First-principles data

theta-alumina, aluminum–oxygen divacancy, charge -2, spin 1/2, on the Al site with 4 O at a mean 1.77 Å and the O site with 3 Al at a mean 1.83 Å, about Cs symmetry, nucleus: Al with 6 O at 1.81 to 2.08 Å, part of the defect, 7.49 Å from the atom with the most spin / PBEsol on HSE06 geometries / quadrupole coupling eQVzz/h of ²⁷Al -11.6 MHz / net spin on the atom (in its Voronoi cell) 0.000 electrons